Computed values

[r²SCAN] Al3B5P5As3 in #156, Se at the P position (site 1 of 5), site fraction 1/15 (remark: doubtful: the cells may differ in a second way, such as a distortion that only some of them made, so their differences needn't come from the stated change): ΔE_sub = 1.40 eV
[r²SCAN] ScNb2Al in #123, Ti at the Sc position, site fraction 1/8: ΔE_sub = -0.26 eV